Calculated properties

Crystal  Symmetry  Case  Theory  Result
In2HfO5  Cmcm  (001) surface, 5.4 Å film  GW (G0W0@PBEsol)  computed Eg^dir 3.463 eV
Sc₂GeTe  P6₃/mmc, no. 194  -  MACE-MPA-0 (machine-learned potential)  modulus of rigidity (Hill average) 44.68 GPa; E_VRH 109.3 GPa; elastic constant C11 109.4 GPa; elastic constant C12 32.52 GPa; elastic constant C13 45.85 GPa; elastic constant C33 132.2 GPa